When MnFe3Al4 (P4/mmm, #123) is calculated with DFT-PBEsol, the calculated band gap is 0.00 eV.